Computed values

monoclinic Co7CrTa4 in #8, small pair separation by PBEsol -> d_min(Cr–Cr) 2.354 angstrom